First-principles data

With DD-PBE0 on r²SCAN geometries, we obtain for an extra Ti atom in amorphous HfSiO4 (charge 0, mean over cells' lowest sites) (remark: not checked against measurements; a learned potential made the glass) a solution energy (atomic Ti reference) of -3.66 eV.

With LAK with a full core hole on r²SCAN geometries, we obtain for an O atom (neighbours Ga at 1.92 Å (which has 6 O), Ga at 1.97 Å (5 O), In at 2.06 Å (5 O); 2.52 Å from the defect) at an O vacancy (charge 0; the missing O was bonded to 2 In and 1 Ga; nearest metals Ga at 1.5 Å, In at 1.9 Å, In at 2.4 Å, In at 3.2 Å and Ga at 3.3 Å) in amorphous In-Ga mixed oxide with a molar In-to-Ga ratio of 2:1 (remark: such values missed their lab check; a learned potential made the glass) a change in oxygen K-edge X-ray absorption onset energy from that of the same atom without the defect of -0.25 eV and an O K-edge XANES centroid shift (same atom, with defect minus without) of -0.19 eV.

Calculations on Br on O's site in Dy2O3 (space group Ia-3) with r2SCAN yield a Bader charge on Br for defect charge state q = +1 of -0.69 e.

Calculations on a defect pair of a B atom occupying a Si lattice site and an Al atom occupying a Si lattice site in sinoite (Si2N2O) (charge 0, spin 1, about C1 symmetry, nucleus: Al with 1 O at 1.70 Å and 3 N at 1.81 to 1.93 Å, part of the defect, 1.93 Å from the atom with the most spin) with DD-PBE0 on HSE06 geometries (remark: the isotropic part lacks core polarization) yield an isotropic hyperfine parameter a for ²⁷Al of -12.7 MHz and a ²⁷Al anisotropic hyperfine constant b (A∥ = a + 2b) of 0.34 MHz.

With PBEsol on HSE06 geometries, we obtain for a defect pair of a Nb atom occupying a Zr lattice site and a Ge atom occupying a Zr lattice site in monoclinic ZrO2 (charge 0, spin 1/2, about C1 symmetry, nucleus: O with 3 Zr at 2.09 to 2.17 Å, 2.54 Å from the atom with the most spin) (remark: this charge is never the stable one) an isotropic part of the ¹⁷O hyperfine tensor of -30.2 MHz, an electron–nuclear dipolar coupling constant T for ¹⁷O (A∥ = A_iso + 2T) of -5.22 MHz, a C_Q(¹⁷O) of -1.35 MHz and an integrated spin magnetization in the atom's Voronoi volume of 0.046 electrons.

Calculations on the band of the N-C stretch of CH3 bonded to N (mixed with the C-C stretch of CH3 bonded to C; rock of CH3 bonded to C; one mode per cell) at the reacting site after the step Ge-H* + Hf(NEtMe)4 → Ge-NEtMe* + HfH(NEtMe)3 on 2×1-reconstructed (100) face of germanium with one hydrogen atom chemisorbed on every dimer atom (1.3 nm² surface cell) with PBEsol (remark: not checked against measurements; the product may have lower forms) yield a per-cell infrared absorption intensity for light polarized normal to the surface of 9.7 km/mol.

With r²SCAN+rVV10 on r²SCAN geometries, we obtain for one impact of a neutral 50 eV Ar atom on Si(111) fully capped with H on top Si sites, 7.8 nm⁻² of which have been exchanged for Cl (0° incidence, line of flight 1.72 Å from Cl located 2.1 Å above the top and 1.72 Å from Si located at the top, surface temperature 0 K, at the frame of greatest force on the projectile) (remark: not checked against measurements; one trajectory, not a mean) a system potential energy measured from that of the unperturbed target and the free projectile of 26.44 eV.

Calculations on the band of the bend of CH bonded to two C (the 5th highest in wavenumber of 6 such; 3 modes per cell) at the reacting site after the step RuCp2 → Ru(C5H5)* + C5H5* on uncovered (111) face of aluminum (1.1 nm² surface cell) with rev-vdW-DF2 (remark: such values missed their lab check in r2SCAN+rVV10; the product may have lower forms) yield an intensity-weighted mean harmonic frequency of 820 cm-1.

With LDA, we obtain for polar orthorhombic ZrO2 (space group 29) with cation-site Ga at 12.5% and compensating O vacancies on 3.12% of the O sublattice (coherently strained (111) film, 0% biaxial, disorder represented by one Zr28Ga4O62 quasirandom cell, single ferroelectric domain, 1-axis long, 3-axis parallel to the fluorite-referenced polarization) (remark: not checked against measurements; the polar phase is strongly distorted) a stiffness tensor element c44 of 64 GPa, a stiffness tensor element c55 of 51 GPa and a stiffness tensor element c66 of 68 GPa.

With B3LYP-D4/C-PCM, we obtain for the aqueous oxidation of the Si-Si bond of Si(SiH3)(OH)2-SiH3 (a cluster model of silicon) by HO2⁻ (no further explicit waters, etchant at 1 mol/L, multistep oxidation) (remark: this method missed its lab check; with so few waters the barrier may be far off) a Gibbs energy change at 25 °C on going from the structure at the foot of the ωB97M-V barrier to the one at its top of 37.3 kJ mol⁻¹.

Calculations on the arsenic vacancy near the interface between HfO2 and In-terminated InAs(001) (interface 1 (HfO2 on the upper cation-terminated (001) face of InAs), 5.0 Å into InAs, bonded to 4 In) with r2SCAN (remark: one site in one model; one charge is only metastable; the same calculation in HSE06 missed its lab check) yield an energy of the -1/-2 transition level relative to the valence-band edge of InAs of 0.85 eV.

With r²SCAN on r²SCAN+rVV10 geometries, we obtain for a Ti atom (bonded to 4 F, and to O of the surface) of intact adsorbed TiF4 on α-cristobalite SiO2(101) surface with 2.4 OSi(CH3)3 and 2.4 OH groups per nm² (coverage = 0.61/nm2) (remark: one of several forms of this termination; less sure, as electrons probably drifted into a level that the hole pulls down) a final-state partial charge on Ti from Bader analysis, including the charge of the core hole of 2.20 e and an increase in the adsorbate's Bader electron population with the core hole (an overestimate of the charge transfer) of 0.63.

With ωB97M-V//ωB97X-D3(BJ), we obtain for the gas-phase dissociation VCl3(NEt2)⁻ → VCl2(NEt2) + Cl⁻ (remark: not checked against measurements; a structure keeps a stray imaginary mode) an energy of dissociation at 0 K of 2.64 eV.

Calculations on an O atom (in C12H21O2Ti; bonded to C and Ti; accepting an H bond from O; one of 2 alike) of the adsorbed product of the step O-H* + Ti(C5Me5)(OMe)3 → O-Ti(C5Me5)(OMe)2* + MeOH on (001)-oriented anatase TiO2 after surface hydroxylation (4.7 × 10¹⁴ terminal OH groups/cm²) (coverage = 0.78/nm2) with r²SCAN on r²SCAN+rVV10 geometries (remark: the real surface's full reconstruction is left out; the product may have lower forms) yield a Q_Bader of O (ground state) of -1.14 e, a final-state partial charge on O from Bader analysis, including the charge of the core hole of -0.70 e, an increase in the adsorbate's Bader electron population with the core hole (an overestimate of the charge transfer) of 0.13 and an initial-state ΔBE(O 1s) range across like atoms (max − min) of 0.31 eV.

With rev-vdW-DF2, we obtain for H-adatom-decorated Ni_Mo in isolated 1L 2H-MoS2 a thermodynamically stable charge state with the Fermi level at mid-gap of 0.00 e.

Calculations on the H interstitial in 3C-SiC (net spin moment: 1 μB for charge 0, 0 μB for charge -1, metastable defect configuration for charge 0) with DD-r²SCAN (remark: one charge is never the lowest (negative U); such barriers missed their lab check, and real ones can be far lower) yield a classical thermal barrier for electron capture from the 1D configuration-coordinate model, starting charge state 0 of 0.53 eV, a Marcus electron-capture barrier, q = 0 of 0.39 eV and a Marcus barrier height for hole trapping at the defect with charge -1 of 0.19 eV.